DFT results

Calculations on an O substitutional on N (next to 6 W) in C2N3V2W3 (space group P3m1, trigonal) (1/12 substitution) with BEEF-vdW yield an average DOS within approximately ±0.4 eV of the Fermi level of 0.325 states/eV per atom.

With r²SCAN+rVV10+SOC, we obtain for SiTaZr (space group P4/nmm, tetragonal) an average DOS within approximately ±0.4 eV of the Fermi level of 0.411 states/eV per atom.

With r²SCAN, we obtain for a neutral vacant Bi site in AgBiPd6 (space group P4/mmm, tetragonal) (supercell size: 32 atoms) an average DOS within approximately ±0.4 eV of the Fermi level of 0.847 states/eV per atom.

With r²SCAN, we obtain for a neutral vanadium antisite on the Al site in AlMoV4 (space group P4/mmm, tetragonal) (supercell size: 24 atoms) an average DOS within approximately ±0.4 eV of the Fermi level of 1.023 states/eV per atom.

Calculations on a neutral vacant Sn site (next to 4 Mg and 8 Sn) in MgSn2 (space group R32, rhombohedral) (supercell size: 24 atoms) with HSE yield an average DOS within approximately ±0.4 eV of the Fermi level of 0.434 states/eV per atom.

With r²SCAN, we obtain for Bi3Cs4Tl (space group Pmm2, orthorhombic) an average DOS within approximately ±0.4 eV of the Fermi level of 0.386 states/eV per atom.

Calculations on a Pt substitutional on Pd (site 2 of 3) in NbPd5 (space group C2/m, monoclinic) (dopant: Pt, 20%) with r²SCAN yield an average DOS within approximately ±0.4 eV of the Fermi level of 0.742 states/eV per atom.

Calculations on C2N5V3W4 (space group P3m1, trigonal) with HSE yield an average DOS within approximately ±0.4 eV of the Fermi level of 0.236 states/eV per atom.

With OFR2, we obtain for C15 LaRh2 (space group Fd-3m) an average DOS within approximately ±0.4 eV of the Fermi level of 0.742 states/eV per atom.

With DFT-LDA, we obtain for a neutral Co antisite on the Ru site in CoMoRuTi3 (space group P4mm, tetragonal) (supercell size: 24 atoms) an average DOS within approximately ±0.4 eV of the Fermi level of 0.851 states/eV per atom.

With r²SCAN+SOC, we obtain for a neutral vacant Pt site (next to 5 Al, 3 Cu and 3 Pt) in Al3Cu3Pt4 (space group P3m1, trigonal) (supercell size: 30 atoms) an average DOS within approximately ±0.4 eV of the Fermi level of 0.362 states/eV per atom.

With HSE, we obtain for S substituting for Te in La5InTe4 (space group I4/m) (1 in 16) an average DOS within approximately ±0.4 eV of the Fermi level of 0.365 states/eV per atom.

With HSE12s, we obtain for a Pb substitutional on Si in AuSiSr (space group P-6m2, hexagonal) (1/8 substitution) an average DOS within approximately ±0.4 eV of the Fermi level of 0.457 states/eV per atom.

Calculations on the (100) facet of Cu2Ti (space group Cmcm, orthorhombic) (film thickness 3.9 Å) with HISS yield an average DOS within approximately ±0.4 eV of the Fermi level of 0.733 states/eV per atom.

With HSE, we obtain for a neutral vacant N site (next to 5 Mo and 1 V) in Mo5N4Ti2V (space group Pmm2, orthorhombic) (supercell size: 24 atoms) an average DOS within approximately ±0.4 eV of the Fermi level of 0.403 states/eV per atom.

Calculations on U2MoWB8 (space group Amm2) with PBEsol+SOC yield an average DOS within approximately ±0.4 eV of the Fermi level of 0.805 states/eV per atom and a largest magnitude of the atomic orbital moment μ_L of 0.356 Bohr magnetons.

Calculations on a Na substitutional on Nb in cubic CNb (1/16 substitution) with HSE yield an average DOS within approximately ±0.4 eV of the Fermi level of 0.303 states/eV per atom.

Calculations on CuSeY2 (space group R-3m, rhombohedral) with r²SCAN yield an average DOS within approximately ±0.4 eV of the Fermi level of 0.696 states/eV per atom.

With GGA-PBEsol, we obtain for BaCa3In4Rh8 (space group R-3m, rhombohedral) an average DOS within approximately ±0.4 eV of the Fermi level of 0.789 states/eV per atom and an enthalpy of mixing ΔH_mix from the R-3m end members BaRh2In and CaRh2In of 9.191 meV atom⁻¹.

With GGA-PBEsol, we obtain for a vanadium substitutional on Al in Al2NiO4 (space group I4_1/amd, tetragonal) (1/8 substitution) (remark: doubtful) an average DOS within approximately ±0.4 eV of the Fermi level of 0.469 states/eV per atom, a spin polarization near the Fermi level of -99.94 %, a net magnetic moment of the simulation cell (spin only) of 6 Bohr magnetons and a max. atomic spin moment m_s of 1.458 Bohr magnetons.

With r²SCAN+SOC, we obtain for AgCl6Na2Pb (space group R3, rhombohedral) an average DOS within approximately ±0.4 eV of the Fermi level of 0.258 states/eV per atom.

Calculations on a neutral vacant N site in Ga2NTi3 (space group P4_132, cubic) (supercell size: 24 atoms) with GGA-PBEsol yield an average DOS within approximately ±0.4 eV of the Fermi level of 0.797 states/eV per atom.

With GGA-PBEsol, we obtain for a neutral C vacancy (next to 2 Ta and 4 Ti) in TiTaC2 (space group P4/mmm) (32-atom cell) (remark: doubtful) an average DOS within approximately ±0.4 eV of the Fermi level of 0.290 states/eV per atom.

With r²SCAN+SOC, we obtain for a Ga substitutional on Sn in Ag6SbSn (space group P4/mmm, tetragonal) (1/4 substitution) an average DOS within approximately ±0.4 eV of the Fermi level of 0.279 states/eV per atom.

With HISS, we obtain for a C substitutional on N in N3Nb2Zr (space group R32, rhombohedral) (dopant: C, 4.17%) an average DOS within approximately ±0.4 eV of the Fermi level of 0.256 states/eV per atom.

Calculations on TaTi7Ru6Cu2 (space group Cm) (close pair) with HSE yield an average DOS within approximately ±0.4 eV of the Fermi level of 0.361 states/eV per atom.

With HSE, we obtain for Co3V (space group Pm-3m, cubic) an average DOS within approximately ±0.4 eV of the Fermi level of 0.351 states/eV per atom.

Calculations on a neutral vacant Nb site in Nb2Ru (space group I4/mmm, tetragonal) (supercell size: 27 atoms) with r²SCAN (remark: doubtful) yield an average DOS within approximately ±0.4 eV of the Fermi level of 0.690 states/eV per atom.

Calculations on Al2As2BN (space group Cm, monoclinic) with GGA-PBEsol yield an average DOS within approximately ±0.4 eV of the Fermi level of 0.081 states/eV per atom.

With MS-PBEl, we obtain for a neutral vacant La site (next to 16 Al) in Al7AuLa2 (space group P4mm, tetragonal) (supercell size: 40 atoms) an average DOS within approximately ±0.4 eV of the Fermi level of 0.314 states/eV per atom.

Calculations on BiInN2Ti4 (space group P-6m2, hexagonal) with GGA-PBEsol yield an average DOS within approximately ±0.4 eV of the Fermi level of 0.628 states/eV per atom.

With HSE, we obtain for a neutral Pd antisite on the Zr site in Ir2PdZr (space group P4/mmm, tetragonal) (supercell size: 32 atoms) an average DOS within approximately ±0.4 eV of the Fermi level of 0.623 states/eV per atom.